First-principles data

Formula  Symmetry  Case  measured  Functional  Remark  Conduction band minimum below the vacuum level [eV]
MoSe2  -  sheet  -  DFT (PBE)  -  3.71
yttrium orthoniobate (YNbO4)  P2/c, monoclinic  (001) face, 7.9 Å thick film  -  PBE0@PBE  -  2.45
(100)-oriented Al1 As2 Ga1 surface  Pmn21, orthorhombic  10.1 Å thick film  -  DFT (r2SCAN)  -  4.27
zirconium(IV) silicate (ZrSiO4)  I-4m2, tetragonal  (100) face, 5.6 Å thick film  -  RPBE  -  2.43
Na3PS4  -  (001) film, about 14 Å thick (on the ordered crystal's own axes)  -  WC  -  3.35
(010)-oriented Cu1 Ga1 S1 Se1 surface  Cc, monoclinic  3.8 Å thick film  -  DFT (PBE)  -  3.56
(001)-oriented high-pressure cubic palladium difluoride surface  -  10.5 Å thick film  -  DFT (r2SCAN)  doubtful: the cells may differ in a second way, such as a distortion that only some of them made, so their differences needn't come from the stated change  6.20
CaZrO3  P3m1  (11-20) surface, 5.3 Å film  -  DFT (LDA)  -  1.93
zinc tin antimonide (ZnSnSb2)  I-42d, tetragonal  (110) face, 8.8 Å thick film  -  AM05  -  4.25
(10-10)-oriented wurtzite aluminium nitride surface  -  5.4 Å thick film  AlN (wurtzite, P63mc): electron affinity = 1.9 eV (298 K)  PBE0@PBE  -  2.50
gallium mononitride (GaN)  -  (110)-cut slab, t ≈ 11 Å, outermost Ga atoms replaced with Al  -  DFT (PBEsol)  -  3.84
(11-20)-oriented Al3 As5 In2 surface  R3m, rhombohedral  6.2 Å thick film  -  DFT (LDA)  -  4.91